Simulation summary

the reaction Mo((CH3)3CN)2(N(CH3)2)2* + O* → Mo(CH3C(CH2)(CH3)N)((CH3)3CN)(N(CH3)2)2* + OH* on Mo(110) precovered with 4.6 O per nm², 1.75 nm² cell
functional: rev-vdW-DF2
remark: this method missed its lab check on clean surfaces' barriers; the clean surface's cell may differ in width
change in transition-state energy from the clean surface, with both energies relative to the gas: 1.09 eV

HCOOH(ads) → COOH(ads) + H(ads) on Rh(111) at a CH2CHCH2 precoverage of 3.0 nm⁻², surface cell area 1.01 nm²
functional: optB88-vdW//rev-vdW-DF2
remark: the same calculation in rev-vdW-DF2 missed its lab check on clean surfaces' barriers; the clean surface's value is doubtful
change in transition-state energy from the clean surface, with both energies relative to the gas: 0.00 eV

the reaction Ni(iPr-amd)2* → Ni(CH3CH(CH3)NC(CH3)NC(CH3)CH3)(iPr-amd)* + H* on Al/Ni-terminated NiAl(110) precovered with 0.6 iPr-amd per nm², 1.64 nm² cell, iPr-amd: N,N'-diisopropylacetamidinate
functional: optB88-vdW//rev-vdW-DF2
remark: the same calculation in rev-vdW-DF2 missed its lab check on clean surfaces' barriers; the clean surface was searched harder than the layer; it binds differently on the clean surface
change in transition-state energy from the clean surface, with both energies relative to the gas: 0.82 eV

reaction ScBr* → Sc* + Br* on Al/Sc-terminated Al3Sc(111) precovered with 12.1 N per nm², surface cell area 1.16 nm²
functional: optB88-vdW//rev-vdW-DF2
remark: the same calculation in rev-vdW-DF2 missed its lab check on clean surfaces' barriers; the layer has a lower arrangement that the search missed; the barrier may be too high, as the path starts above the reactants' lowest state; the saddle has no imaginary mode on a rigid slab; the surface itself rearranges; the layer rearranges into a higher form than its reference, and a lower one may exist; may include a further rebuilding of the surface
change in transition-state energy from the clean surface, with both energies relative to the gas: -2.51 eV

reaction Ir(EtCp)(cod)* → Ir(cyclo[CCH2CH2CHCHCH2CH2CH])(EtCp)* + H* on Ir(111) precovered with 3.7 NH per nm², 1.61 nm² cell, cod: 1,5-cyclooctadiene
functional: r²SCAN+rVV10//rev-vdW-DF2
remark: the same calculation in rev-vdW-DF2 missed its lab check on clean surfaces' barriers; the search may have missed a lower arrangement of the layer; it binds differently on the clean surface
change in transition-state energy from the clean surface, with both energies relative to the gas: 0.38 eV

reaction Ru(Me-amd)2(CO)2* → Ru(Me-amd)2(CO)* + CO* on Ru(0001) precovered with 10.1 H per nm², 1.59 nm² cell, Me-amd: N,N'-dimethylacetamidinate
functional: r²SCAN+rVV10//rev-vdW-DF2
remark: the same calculation in rev-vdW-DF2 missed its lab check on clean surfaces' barriers; the search may have missed a lower arrangement of the layer; it binds differently on the clean surface
change in transition-state energy from the clean surface, with both energies relative to the gas: 0.54 eV

the reaction CoCp(CO)2* → Co(cyclo[CCHCHCHCH])(CO)2* + H* on Si-terminated CoSi2(111) precovered with 1.3 Co(Cp) per nm², 1.49 nm² cell
functional: RPBE//rev-vdW-DF2
remark: the clean surface's cell may differ in width; it binds differently on the clean surface
change in transition-state energy from the clean surface, with both energies relative to the gas: 0.40 eV

reaction MoCl5* + Si* → MoCl4* + SiCl* on Si-terminated tetragonal MoSi2(112) precovered with 16.9 Si per nm², surface cell area 1.24 nm²
functional: optB88-vdW//rev-vdW-DF2
remark: the same calculation in rev-vdW-DF2 missed its lab check on clean surfaces' barriers; the layer has a lower arrangement that the search missed; the surface itself rearranges; the layer rearranges into a lower form than its reference
change in transition-state energy from the clean surface, with both energies relative to the gas: 0.20 eV

reaction Cu(acac)2* → Cu(acac)* + acac* on Al-terminated θ-CuAl2(001) precovered with 10.9 O per nm², 1.83 nm² cell, acac: acetylacetonate
functional: rev-vdW-DF2
remark: this method missed its lab check on clean surfaces' barriers; the layer has a lower arrangement that the search missed; the surface itself rearranges; counts from the reactant's rearranged layer; the top may be too high, as its layer is in a higher form than the reactant's; only an estimate, as no saddle converged; it binds differently on the clean surface; the clean surface's cell may differ in width; the clean surface's value is doubtful; further bonds break past the saddle
change in transition-state energy from the clean surface, with both energies relative to the gas: 0.14 eV

reaction Si3H8* → SiH3SiH2* + SiH3* on Si-terminated C54-TiSi2(111) precovered with 8.8 Si per nm², surface cell area 1.36 nm²
functional: RPBE//rev-vdW-DF2
remark: it binds differently on the clean surface
change in transition-state energy from the clean surface, with both energies relative to the gas: 0.66 eV

reaction Ni(CH2CHCH2)(Cp)* → Ni(cyclo[CCHCHCHCH])(CH2CHCH2)* + H* on Si-terminated NiSi2(111) precovered with 5.2 I per nm², surface cell area 1.15 nm²
functional: RPBE//rev-vdW-DF2
remark: the surface itself rearranges; DFT didn't follow the whole path; it binds differently on the clean surface
change in transition-state energy from the clean surface, with both energies relative to the gas: 2.95 eV